Calculations on gaseous aniline with r²SCAN-D4//ωB97X-D3(BJ) (remark: this method's mean absolute error is over its lab check's limit) yield a vertical ionization potential of 7.77 eV.
With ωB97M-V//r²SCAN+rVV10, we obtain for the reaction O-H* + (O)2Si(OEt)2* → (O)3Si(OEt)* + EtOH (later ligand exchange; following O-H* + Si(OEt)4 → O-Si(OEt)3* + EtOH and then O-H* + O-Si(OEt)3* → (O)2Si(OEt)2* + EtOH; the grafted Si is bonded to two O of the surface) on OH-covered a-SiO<sub>2</sub> with 4.1 OH nm⁻² (slab model with a 1.45 nm² lateral cell) (remark: r2SCAN+rVV10 missed its lab check on barriers; may be largely strain; one patch of a glass that a learned potential made) an E<sub>a</sub> of 1.80 eV and a backward barrier from the adsorbed products of 0.88 eV.
With ωB97M-V/SMD//B3LYP-D4 with no outer waters, we obtain for the neutral complex [Sn(HO<sub>2</sub>)<sub>2</sub>(OH)<sub>2</sub>(H<sub>2</sub>O)<sub>2</sub>] in water (octahedral, singlet, ligand bound by 2 O, protonated at O ×2; ligand, in any protonation state: peroxide) a lowest Wiberg bond order from Sn to the ligand's O of 0.51, a highest Wiberg bond order from Sn to the ligand's O of 0.52, a lowest Wiberg index between tin and a hydroxo ligand of 0.63, a maximum Sn–OH Wiberg bond index of 0.64, a smallest Sn–O(water) Wiberg bond index (WBI) of 0.28 and a maximum tin–water bond order (Wiberg) of 0.30.
With B2GP-PLYP-D3(BJ)//ωB97X-D3(BJ), we obtain for the gas-phase electron-impact dissociative ionization e + OsF<sub>3</sub> → OsF<sub>2</sub>⁺ + F + 2e (remark: not checked against measurements) a thermochemical onset at 0 K of 13.68 eV.
With rev-vdW-DF2, we obtain for atomic Si adsorbed on Si-terminated MnP-type RhSi(011) (axes b < a < c) a net charge of the adsorbed species by Bader analysis of 0.33 e, a work-function difference between the surface with and without the adsorbate, one adsorbate per 1.58 nm² of -0.03 eV and an ω<sub>max</sub> of the adsorbate (harmonic) of 279 1/cm.
Calculations on the surface reaction IrCl(CO)<sub>3</sub>(ads) + AlH<sub>3</sub>(ads) → Ir(CO)<sub>3</sub>(ads) + AlH<sub>3</sub>Cl(ads) on Ir(111) with harmonic transition-state theory on RPBE//rev-vdW-DF2 (remark: a bond is so stretched that an adsorbate may be little more than its pieces; the barrier may be far too high, as the path may not begin at the reactant's lowest pose; no saddle, as the path falls straight to the products) yield a log10 of the forward rate constant in s⁻¹ at 200 °C, per site at unit coverages of 5.4, a log10 of the forward rate constant in s⁻¹ at 300 °C, per site at unit coverages of 6.7, a log10 of the forward rate constant in s⁻¹ at 400 °C, per site at unit coverages of 7.6 and a lg(k<sub>rev</sub>/s⁻¹) at 300 °C, site-normalised, unit coverages of -9.1.
With r²SCAN on HSE06 geometries, we obtain for an iron-on-zirconium substitution in monoclinic ZrO<sub>2</sub> (charge 0, spin 2, about C1 symmetry, nucleus: Zr with 7 O at 2.04 to 2.27 Å, 3.15 Å from the atom with the most spin) (remark: hardly checked against measurements for such a metal; the ground state is unsure; the isotropic part is numerically unsure by about 3 MHz; the isotropic part lacks core polarization; in a test radical the isotropic part was over 25% off the all-electron value) a ⁹¹Zr isotropic hyperfine coupling constant of -3.40 MHz.
Calculations on the gas-phase dissociative ionization e⁻ + Ir(N2) → Ir⁺ + N2 + 2 e⁻ with B2GP-PLYP-D3(BJ)//ωB97X-D3(BJ) (remark: not checked against measurements; a ground state's spin is unsure) yield a thermochemical onset at 0 K of 9.90 eV.
With HSE, we obtain for Pd<sub>2</sub>SrAs<sub>2</sub> (I4/mmm) (cell and coordinates from the r²SCAN meta-GGA) an average Fermi velocity of 8.28 ×10⁵ m/s.
Calculations on the reaction Ru(Me-amd)2(CO)2(g) + 2 H2(g) → Ru(s) + 2 CH3CHNCH3(g) + C2H2(g) + 2 CO(g) + 2 NH3(g) (Me-amd: N,N'-dimethylacetamidinate) with ωB97M-V with measured sublimation enthalpies (remark: this method missed its lab check) yield an enthalpy change of the reaction at 298 K of 2.14 eV.
With rev-vdW-DF2, we obtain for an ordered monolayer of the carboxylic acid C19H38O2 (R-COOH → RCOO* + H*, R = octadecyl, H* on a surface anion) on bare Cu<sub>2</sub>O(111) surface (4.84 × 10¹⁴ molecules/cm², 3 per cell) (remark: not checked against measurements; a non-stoichiometric surface may be more stable; not every molecule is bonded to the surface; protons moved, so the layer isn't quite the equation's product; includes a rearrangement of the surface) an energy of reaction per attached molecule starting from the unfunctionalised substrate and the gas (negative if downhill) of -2.75 eV and an area-normalised energy of reaction between the uncoated substrate and the vapour (negative when exothermic) of -13.3 eV/nm².
Calculations on Ti in place of one Si atom in the top plane of the Ni/Si-terminated NiSi(111) surface (axes b < a < c) with rev-vdW-DF2 (remark: this method missed its lab check on pure metals) yield a substitutional formation energy E<sub>form</sub> (Ti supplied by solid titanium, Si removed to solid silicon) of 0.23 eV and a segregation energy ΔE<sub>seg</sub> referenced to a like site 4.9 Å beneath the surface (negative values favour this site) of -0.31 eV.
Calculations on ZrCo2Si2 (I4/mmm) with GGA-PBEsol yield an a of 3.7042 Å and a c-axis lattice parameter of 9.5801 Å.
Calculations on CuLi<sub>2</sub>P (P6<sub>3</sub>/mmc) (cell and coordinates from the r²SCAN meta-GGA) with HSE06 + Boltzmann transport with a constant relaxation time (remark: the same calculation in r2SCAN missed its lab check on Hall coefficients for a constant mean free path; so anisotropic that a polycrystal's value can lie far from the mean) yield a normal Hall coefficient at 295 K (low field along a, negative for n-type conduction) of -66.6 ×10⁻¹⁰ m³/C, an initial slope dρ_H/dB of the ordinary Hall resistivity at 295 K for B ∥ c (negative if electron-like) of 13.5 ×10⁻¹⁰ m³/C and an orientationally averaged weak-field ordinary Hall coefficient at 295 K of -39.9 ×10⁻¹⁰ m³/C.
Calculations on Al on Hf's site next to F on O's site in HfZrO4 (Pc) (an ordered alloy, in its lowest form at each charge) with HSE (remark: not checked against measurements) yield a relaxation volume for q = -2, E<sub>F</sub> at the VBM of 3.5 Å3, a relaxation volume for q = -2, E<sub>F</sub> at the CBM of 0.0 Å3, a ∂E^f/∂ε<sub>biax</sub>, (001) plane, tensile ε > 0, q = -2, E<sub>F</sub> = VBM of 4 meV/% and a strain derivative of the defect formation energy under uniaxial tension along [100], charge state -2, Fermi level at the VBM of 17 meV/%.
With HSE, we obtain for Ni<sub>7</sub>Ca<sub>3</sub>B<sub>2</sub> (R-3m) (cell and coordinates from the r²SCAN meta-GGA) a resistivity–mean free path product for transport along a, constant-λ approximation of 44.2 ×10⁻¹⁶ Ω m², a (ρ₀λ)_c, constant mean free path of 28.8 ×10⁻¹⁶ Ω m² and a resistivity × mean free path (constant MFP, based on direction-averaged conductivity) of 37.5 ×10⁻¹⁶ Ω m².